crystal, space group, case, theory, remark, result
V2Nb2MoC5, "R-3m, No. 166", -, DFT (PBE), -, D_calc 7.217 g cm⁻³; ⟨dNN⟩ 2.158 Å; lattice parameter a 3.074 Å; lattice constant c 37.41 Å; avg. NN distance at the V site (6 neighbors) 2.123 Å
PtCo3SnS2, "R-3m, No. 166", "+1.6% [0001] uniaxial strain, lateral dimensions fixed", DFT (PBEsol), doubtful, density of states within about 0.2 eV of the Fermi energy 0.810 states/eV per atom; spin polarization near EF -12.61 %